DFT results

## tetragonal AuNi2 [I4/mmm]
EAM (force field) results
lowest optical phonon at the zone centre (negative if imaginary): 147.1 cm⁻¹

## tetragonal TaCrC2 [P4/mmm]
PET-OMat-S (machine-learned potential) results
elastic constant C44: 122.1 GPa

## monoclinic Pt3IrGe2Si2 [Pm], +3% (010) biaxial strain, out-of-plane dimension fixed
DFT (LDA) results
density of states within about 0.2 eV of the Fermi level: 0.272 states/eV per atom

## trigonal TiZr2N3 [P-3m1]
PBE+rVV10L results
volume: 11 Å³/atom